- ErHf2B6 (P6/mmm): DFT-PBE (remark: 4f moments left out) magnetic moment 0.00 μB per atom
- TaZn2 (P63/mmc): DFT-r2SCAN density 11.86 g/cm³, energy above competing phases -33 meV/atom, cohesive energy 3.79 eV/atom, states at Fermi level 0.32 per eV per atom